First-principles data

N dangling bond (backed by two Si) with added H near the interface of SiO2 on Si3N4, 3.7 Å into the amorphous Si3N4 from interface 2
functional: HISS
remark: one site in one model; shallow levels aren't counted; a lower structure may be missing
stable defect charge from VBM to CBM of amorphous Si$_{3}$N$_{4}$: 0.00 e